Simulation summary

Compound	Symmetry	System	Method	Remark	Calculated E_gap [eV]
SiGe7	P3m1	-4.5% uniaxial strain along [0001], other dimensions held	PBE0	doubtful: the step to a band edge, which was taken from another method's bands, may not hold here	0.44
CsSn	Cmcm, orthorhombic	lattice parameters set to CsGe values	DFT (PBEsol)	-	0.00